{"compound": "rutile GeO2", "space_group": "P42/mnm", "system": "Pt on Ge's site, charge +1, spin 1/2, about D2h symmetry, nucleus: O with 3 Ge at 1.88 to 1.90 Å, 3.92 Å from the atom with the most spin, mean of 8 alike", "method": "r²SCAN on HSE06 geometries", "nuclear quadrupole coupling constant of ¹⁷O [MHz]": 7.78, "Voronoi atomic spin population ρ [electrons]": 0.006}
{"compound": "amorphous In-Ga-Zn-O (In:Ga:Zn = 2:3:1)", "system": "Ga atom (bonded to 4 O at 1.85 to 1.95 Å), defect-free, quenched sample 7", "method": "HSE06 on r²SCAN geometries", "remark": "such values missed their lab check; a learned potential made the glass", "⁷¹Ga quadrupole coupling C_Q (eQV_zz/h) [MHz]": -26.3}